We ran a learned potential, on a structure that it relaxed and DFT didn't on Lu$_{3}$BC$_{3}$ (Cmcm) (partner: MgO(001)) and found that its work of adhesion at the interface with MgO(001) by machine-learned force field (MLFF-optimised geometry, not DFT-optimised) is 0.64 J/m2 and its W$_{ad}$/W$_{coh}$ with MgO(001) (MLIP energies and geometry, not DFT-relaxed) is 0.16.
When La$_{2}$AuZnGe$_{2}$ (Pmm2) (partner: MgO(001), face: (0 0 1)) is calculated with a learned potential, on a structure that it relaxed and DFT didn't, the work of adhesion at the interface with MgO(001) by machine-learned force field (MLFF-optimised geometry, not DFT-optimised) is 0.73 J/m2 and the W$_{ad}$/W$_{coh}$ with MgO(001) (MLIP energies and geometry, not DFT-relaxed) is 0.27.